First-principles data

Compound & Space group & Method & Cell volume per atom [Å³ per atom] \\
\hline
As$_{2}$Co$_{2}$MnZr & I-42d & r2SCAN & 16 \\